[r2SCAN] trigonal CuZnOS in #156: theoretical VBM–CBM gap = 0.0 eV
[optPBE-vdW] orthorhombic GeSi₃C₃Sn in #38, (010) facet, d_slab = 10.3 Å: theoretical VBM–CBM gap = 0.0 eV
[sX-LDA] Na4InBr5 in I4/m, (100) surface, 14.4 Å film: theoretical VBM–CBM gap = 2.5 eV
[MGGAC] Sr2Ni3 in Immm, (100) surface, 6.3 Å film: theoretical VBM–CBM gap = 0.0 eV
[HSE06@PBE] monoclinic KHgSe in #12, (001) facet, d_slab = 14.5 Å: theoretical VBM–CBM gap = 1.4 eV
[PBEsol] trigonal AuAg in #164, (10-10) facet, d_slab = 9.9 Å: theoretical VBM–CBM gap = 0.0 eV
[PBEsol] Zr3Rh2PdAl3 in P-62m, (10-10) surface, 6.2 Å film: theoretical VBM–CBM gap = 0.0 eV
[HSE06] tetragonal ordered HgS₀.₄Te₀.₆ in #119, (100) facet, d_slab = 8.9 Å (remark: doubtful: the cells may differ in a second way, such as a distortion that only some of them made, so their differences needn't come from the stated change): theoretical VBM–CBM gap = 1.1 eV
[r2SCAN] Bi2Si2O7 in C2/m: theoretical VBM–CBM gap = 2.7 eV
[HSE06] tetragonal BaMgAgGe₂ in #119, (100) facet, d_slab = 6.8 Å: theoretical VBM–CBM gap = 0.0 eV
[LDA] tetragonal BaPt₂Zn₄ in #136, (100) facet, d_slab = 7.9 Å: theoretical VBM–CBM gap = 0.0 eV
[r2SCAN+D4] rhombohedral B₄P₂AsSb in #160: theoretical VBM–CBM gap = 0.5 eV
[GW (G₀W₀@r2SCAN)] orthorhombic In₆P₄SbAs in #21: theoretical VBM–CBM gap = 0.7 eV
[N12-SX] orthorhombic GaAl₂PSb₂ in #44, (100) facet, d_slab = 4.2 Å: theoretical VBM–CBM gap = 2.3 eV
[HSE06] rhombohedral HfInSe₂ in #160, (11-20) facet, d_slab = 7.2 Å: theoretical VBM–CBM gap = 0.0 eV
[HSE06] orthorhombic Pd₈InSn₂ in #71, (001) facet, d_slab = 12.1 Å: theoretical VBM–CBM gap = 0.0 eV